Simulation summary

According to LC-ωPBE-D3(BJ)/SMD//B3LYP-D4 with no outer waters, the aqueous conversion of [Cu(C2H3O2)3(H2O)2]⁻ (square pyramidal, doublet, ligand bound by 3 carboxyl O) to [Cu(C2H3O2)3]⁻ (square planar, doublet, ligand bound by 4 carboxyl O) (balanced by liquid water; ligand, in any protonation state: acetate) (remark: not checked against measurements) has a standard Gibbs energy change (ΔG°, 25 °C) of -11.0 kJ mol⁻¹.
According to PBE0-D3(BJ)/SMD//B3LYP-D4 with no outer waters, the aqueous conversion of [Ag(C2HO4)(H2O)2] (distorted T-shaped, singlet, ligand bound by 1 carboxyl O, protonated at carboxyl O) to [Ag(C2HO4)(H2O)] (T-shaped, singlet, ligand bound by 2 carboxyl O, protonated at carboxyl O) (balanced by liquid water; ligand, in any protonation state: oxalate) (remark: not checked against measurements) has a standard Gibbs energy change (ΔG°, 25 °C) of -3.2 kJ mol⁻¹.
According to PBE0-D3(BJ)/SMD//B3LYP-D4 with no outer waters, the aqueous conversion of [La(C2H4NO2)(OH)(H2O)7]⁺ (tricapped trigonal prismatic, singlet, ligand bound by 1 carboxyl O) to [La(C2H4NO2)(OH)(H2O)3]⁺ (octahedral, singlet, ligand bound by 1 amine N and 1 carboxyl O) (balanced by liquid water; ligand, in any protonation state: glycinate) (remark: not checked against measurements) has a standard Gibbs energy change (ΔG°, 25 °C) of -14.0 kJ mol⁻¹.
According to ωB97M-V/SMD//B3LYP-D4 with no outer waters, the aqueous conversion of [Cu(H2PO2)(H2O)2] (distorted T-shaped, singlet, ligand bound by 1 O) to [Cu(H2PO2)(H2O)] (linear, singlet, ligand bound by 1 O) (balanced by liquid water; ligand, in any protonation state: hypophosphite) (remark: not checked against measurements) has a standard Gibbs energy change (ΔG°, 25 °C) of -1.5 kJ mol⁻¹.